formula & symmetry & system & method & remark & result \\
\hline
La$_8$GeTe$_4$S$_3$ & R$\bar{3}$m & neutral S-site vacancy, 32-atom supercell & DFT-PBEsol & - & density of states within about 0.4 eV of the Fermi level 0.553 states/eV per atom \\
Cr-Au compound CrAu$_5$ & Cmmm & substitutional Mo on the Cr site, 1 of 4 replaced & MS1 & - & density of states within about 0.4 eV of the Fermi level 0.433 states/eV per atom; spin polarisation near the Fermi level -4.36 %; net spin moment of the cell 0.869 μB; largest spin moment on one atom 3.842 μB \\
Co-Rh-Ni-Al compound Co$_3$Rh$_2$NiAl$_6$ & Immm & - & DFT-PBEsol & doubtful: the average over energy may be far from the value at the Fermi level itself, and can even change the other way & density of states within about 0.4 eV of the Fermi level 0.479 states/eV per atom \\
Mg8In & I4/mmm & neutral Mg vacancy (next to 2 In and 10 Mg), 27-atom cell & SG4 & - & density of states within about 0.4 eV of the Fermi level 0.435 states/eV per atom \\
Ag-Zn-Al compound Ag$_2$Zn$_3$Al$_2$ & C2/m & - & SOGGA & - & density of states within about 0.4 eV of the Fermi level 0.327 states/eV per atom \\
Zr2CoGe2 & C2/m & Hf substituting for Zr (15-fold site), 25% Hf & mTASK & - & density of states within about 0.4 eV of the Fermi level 0.556 states/eV per atom \\
Sc-Ni-Sn compound ScNiSn & P$\bar{6}$2m & neutral Sn-on-Sc antisite defect, 27-atom supercell & r2SCAN+rVV10 & - & density of states within about 0.4 eV of the Fermi level 0.369 states/eV per atom \\
Pd4Zn2GaSn & P4/mmm & neutral Zn vacancy (14-fold site), 32-atom cell & DFT-PBEsol & - & density of states within about 0.4 eV of the Fermi level 0.390 states/eV per atom \\